Computed values

rocksalt VC [Fm-3m, No. 225], shear strain of +2.25% between the [110] and [001] directions by rVV10 (remark: without LO-TO splitting) -> highest zone-center phonon frequency 517 cm-1
AlBAs2 [R3m, No. 160], under biaxial strain of +2% in the (0001) plane by PBEsol (remark: without LO-TO splitting) -> highest zone-center phonon frequency 630 cm-1